First-principles data

At the harmonic transition-state theory on optB88-vdW//rev-vdW-DF2 level, the surface reaction MoBr₄_ads → MoBr₃_ads + Br_ads on Mo(110) with 10.7 × 10¹⁴ cm⁻² of preadsorbed CO (surface cell area 1.12 nm²) (remark: the same calculation in rev-vdW-DF2 missed its lab check on clean surfaces' barriers; any barrier to entering the layer is left out; may be too fast, as any rise to the separated fragments isn't counted) shows a log10(sr) at 300 °C, with sr the reactive sticking coefficient without blocking by the layer of 0.0.

According to harmonic transition-state theory on optB88-vdW//rev-vdW-DF2, the dissociation of adsorbed CH₃OH into CH₃O* and H* on Ru(101̄5) bearing 2.2 trimethylenemethane per nm² (1.35 nm² cell, tmm: trimethylenemethane) (remark: the same calculation in rev-vdW-DF2 missed its lab check on clean surfaces' barriers; the layer has a lower arrangement that the search missed; counts from the reactant's rearranged layer; the top may be too high, as its layer is in a higher form than the reactant's; the search may have missed a lower arrangement of the layer; any barrier to entering the layer is left out) has a log10(sr) at 300 °C, with sr the reactive sticking coefficient without blocking by the layer of 0.0.

At the harmonic transition-state theory on r2SCAN+rVV10//rev-vdW-DF2 level, the breakup of surface-bound RhCl(CO)₂ into adsorbed RhCl(CO) and CO fragments on the (111) face of rhodium already carrying 5.0 C₂H₅ per square nanometer (surface cell area 1.01 nm²) (remark: the same calculation in rev-vdW-DF2 missed its lab check on clean surfaces' barriers; the saddle has no imaginary mode on a rigid slab; the slab's lower magnetic state isn't used; may be too fast, as any rise to the separated fragments isn't counted) shows a log10(sr) at 300 °C, with sr the reactive sticking coefficient without blocking by the layer of 0.0.

At the harmonic transition-state theory on optB88-vdW//rev-vdW-DF2 level, the surface reaction HCOOH_ads → HCOO_ads + H_ads on Ir(211) with 1.8 × 10¹⁴ cm⁻² of preadsorbed CH₂CHCH₂ (surface cell area 1.09 nm²) (remark: the same calculation in rev-vdW-DF2 missed its lab check on clean surfaces' barriers; the barrier may be too low, as DFT didn't follow the whole path; any barrier to entering the layer is left out) shows a log10(sr) at 300 °C, with sr the reactive sticking coefficient without blocking by the layer of 0.0.

At the harmonic transition-state theory on r2SCAN+rVV10//rev-vdW-DF2 level, the reaction MoI4* → MoI3* + I* on Si-terminated Mo3Si(110) precovered with 7.4 Cl per nm² (1.35 nm² cell) (remark: the same calculation in rev-vdW-DF2 missed its lab check on clean surfaces' barriers; the layer rearranges into a higher form than its reference, and a lower one may exist; any barrier to entering the layer is left out; may be too fast, as any rise to the separated fragments isn't counted) shows a log10(sr) at 300 °C, with sr the reactive sticking coefficient without blocking by the layer of -0.1.

At the harmonic transition-state theory on rev-vdW-DF2 level, the reaction SiH3Cl* → SiH3* + Cl* on Ru/Si-terminated CsCl-type RuSi(110) precovered with 13.4 O per nm² (0.97 nm² cell) (remark: this method missed its lab check on clean surfaces' barriers; the layer has a lower arrangement that the search missed; the barrier may be too high, as the path starts above the reactants' lowest state; the surface itself rearranges; counts from the reactant's rearranged layer; the top may be too high, as its layer is in a higher form than the reactant's; may include a further rebuilding of the surface) shows a log10(sr) at 300 °C, with sr the reactive sticking coefficient without blocking by the layer of -23.5.

At the harmonic transition-state theory on RPBE//rev-vdW-DF2 level, the reaction Ni(CO)4* → Ni(CO)3* + CO* on Si-terminated NiSi2(111) precovered with 5.2 H per nm² (1.15 nm² cell) (remark: any barrier to entering the layer is left out; may be too fast, as any rise to the separated fragments isn't counted) shows a log10(sr) at 300 °C, with sr the reactive sticking coefficient without blocking by the layer of -14.7.

According to harmonic transition-state theory on rev-vdW-DF2, the reaction Ni(CH2CHCH2)2* → Ni(CH2CHCH2)* + CH2CHCH2* on Ni-terminated δ-Ni2Si(100) (axes b < a < c) precovered with 22.9 Ni per nm² (surface cell area 1.05 nm²) (remark: this method missed its lab check on clean surfaces' barriers; no saddle, as the path falls straight to the products; may be too fast, as any rise to the separated fragments isn't counted) has a log10 γ at 300 °C, γ = reaction probability per gas-surface collision of 0.0.

According to harmonic transition-state theory on r2SCAN+rVV10//rev-vdW-DF2, *W(C₆H₆)₂ → *W(C₆H₆) + *C₆H₆ on the Si-terminated (112) facet of tetragonal-phase WSi₂ (remark: the same calculation in rev-vdW-DF2 missed its lab check on barriers; the path may rise further; the barrier may be far too high, as the path may not begin at the reactant's lowest pose; only an estimate, as no saddle converged) has a log10 γ at 300 °C, γ = reaction probability per gas-surface collision of -10.4.

According to harmonic transition-state theory on RPBE//rev-vdW-DF2, the reaction TiCpCl3* → TiCl3* + (Cp)* on Al-terminated Al3Ti(110) precovered with 17.1 H per nm² (surface cell area 1.4 nm²) (remark: the layer rearranges into a higher form than its reference, and a lower one may exist; the search may have missed a lower arrangement of the layer; the path may rise further; any barrier to entering the layer is left out; only an estimate, as no saddle converged; may be too fast, as any rise to the separated fragments isn't counted) has a log10(sr) at 300 °C, with sr the reactive sticking coefficient without blocking by the layer of -21.3.